Sr3Ag2Zn2Sb4 (P-3m1) by MACE-MPA-0 (machine-learned potential) (remark: without LO-TO splitting) -> top optical phonon 151 cm⁻¹